Sc$_2$Rh$_3$Ga (P-3m1), (10-10) face, 7.6 Å thick film by vdW-DF2 => workfunction 3.70 eV
LaSc$_2$Ni (P4/mmm), (110) face, 4.6 Å thick film by r2SCAN => workfunction 3.06 eV
Co$_4$PdNi (Amm2), (010) face, 7.6 Å thick film by HISS => workfunction 4.20 eV
ScSbTe (Pnma), (010) face, 8.1 Å thick film by BEEF-vdW => workfunction 4.78 eV
IrGaGe$_2$ (Cmcm), (010) face, 12.8 Å thick film by OFR2 => workfunction 4.55 eV
PuIn (P4/mmm), (110) face, 11.0 Å thick film by LDA => workfunction 4.05 eV
Ca$_3$Ag$_2$Zn (Cmmm), (100) face, 5.1 Å thick film by HSE06 => workfunction 2.63 eV
HfZr$_2$ (P6/mmm), (10-10) face, 17.1 Å thick film by HISS => workfunction 3.17 eV
ScIn$_2$Se$_4$ (R-3m), two-dimensional structure, 1L by rev-vdW-DF2 => workfunction 4.29 eV
BaAu2GaGe (P4/nmm), (100) surface, 6.9 Å film by HSE06 => workfunction 3.41 eV
Ni4CuAl5 (P4/mmm), (101) surface, 8.5 Å film by HSE06 => workfunction 4.40 eV
ScTi$_3$ (Pmmn), (001) face, 15.7 Å thick film by HSE06 => workfunction 3.37 eV
Ga8Al3 (C2/m), (100) surface, 12.8 Å film by r2SCAN+SOC => workfunction 4.42 eV
HfTi$_5$In$_6$ (Immm), (001) face, 6.3 Å thick film by HSE12 => workfunction 4.32 eV
V$_3$Cu (Cmmm), (010) face, 7.8 Å thick film by HSE06 => workfunction 4.44 eV
ScPt$_4$Al$_3$ (R-3m), (11-20) face, 10.7 Å thick film by r2SCAN => workfunction 4.70 eV
BaMg$_2$Ag$_2$Ga$_2$ (R-3m), (11-20) face, 11.3 Å thick film by PBEsol => workfunction 3.71 eV
Zr4TiIn5 (P4/mmm), (110) surface, 8.7 Å film by HSE06 => workfunction 3.93 eV
Ba$_3$Al$_4$ (Immm), (100) face, 11.4 Å thick film by TASK => workfunction 2.31 eV
TaPtCuZn (F-43m), (110) face, 8.7 Å thick film by r2SCAN => workfunction 4.55 eV
CaPd4P2 (P42/mnm), (001) surface, 5.5 Å film by HISS => workfunction 4.05 eV
molybdenum dinitride (MoN$_2$) (P-6m2), (11-20) face, 11.5 Å thick film by vdW-DF3-opt1 => workfunction 3.66 eV
Rh$_2$AgSn$_2$ (P4/mbm), (101) face, 11.4 Å thick film by r2SCAN => workfunction 4.39 eV
YNi$_2$Cu$_4$, slab model of the (101) surface, approximately 8 Å thick, indexed in the ordered unit cell, with Ag on the outermost Cu sites by PBEsol => workfunction 4.64 eV